Computed values

c-Si, substitutional Pt dopant neighboring interstitial H, charge 0, spin 1/2, about Cs symmetry, nucleus: Si with 3 Si at 2.35 to 2.37 Å and 1 Pt at 2.38 Å, 2.38 Å from the atom with the most spin; HSE06 hybrid DFT (remark: the isotropic part lacks core polarization); ²⁹Si A-tensor principal component of least magnitude: 18.1 MHz; median-magnitude eigenvalue of A(²⁹Si): 18.9 MHz; ²⁹Si HF tensor principal value Aii (largest in magnitude): 19.7 MHz
4H-SiC, Mn on the Si site, 4H polytype, charge 0, spin 3/2, on the hexagonal site of Si, about C3v symmetry, nucleus: Si with 4 C at 1.87 to 1.89 Å, 3.12 Å from the atom with the most spin, mean of 3 alike; HSE06 hybrid DFT (remark: may be spin-contaminated; the isotropic part lacks core polarization); ²⁹Si A-tensor principal component of least magnitude: -13.4 MHz; median-magnitude eigenvalue of A(²⁹Si): -13.9 MHz; ²⁹Si HF tensor principal value Aii (largest in magnitude): -16.8 MHz
β-Si3N4, B on the Si site neighboring C on the Si site, charge +1, spin 1, about Cs symmetry, nucleus: Si with 4 N at 1.70 to 1.81 Å, 1.81 Å from the atom with the most spin; HSE06 hybrid DFT (remark: the isotropic part lacks core polarization); ²⁹Si A-tensor principal component of least magnitude: 20.2 MHz; median-magnitude eigenvalue of A(²⁹Si): 21.2 MHz; ²⁹Si HF tensor principal value Aii (largest in magnitude): 22.6 MHz
zinc-blende SiGe [F-43m], interstitial H, an ordered alloy, charge 0, spin 1/2, about C3v symmetry, nucleus: Si with 4 Ge at 2.40 to 2.41 Å, 6.11 Å from the atom with the most spin, mean of 3 alike; HSE06 hybrid DFT (remark: this charge is never the stable one; probably depends on the cell's size; sensitive to the k-mesh; the isotropic part lacks core polarization); ²⁹Si A-tensor principal component of least magnitude: -1.26 MHz; median-magnitude eigenvalue of A(²⁹Si): -1.68 MHz; ²⁹Si HF tensor principal value Aii (largest in magnitude): -6.08 MHz